First-principles data

| Compound | Case | Method | Remark | Leading-edge position of the O K-edge XAS at σ_abs = 0.25 Mb [eV] | Spectral centroid Ec of the oxygen K-edge absorption in the range 528 to 548 eV [eV] | O K-edge NEXAFS peak position (1st of 3) [eV] | E_peak (O K-edge XAS, 2nd of 3 peaks) [eV] | O K-edge XAS peak energy E_peak (3rd of 3) [eV] |
|---|---|---|---|---|---|---|---|---|
| glassy InGaZnO₄ | O atom (neighbours Zn at 1.89 Å (which has 3 O), Zn at 1.98 Å (4 O), Zn at 2.00 Å (4 O), Zn at 2.00 Å (4 O)), quenched, defect-free, sample ID 1, 1 eV broadening applied, energy calibrant: measured ZnO peak | LAK with a full core hole on r2SCAN geometries | such values missed their lab check; a learned potential made the glass | 531.64 | 538.63 | 535.2 | 537.7 | 545.1 |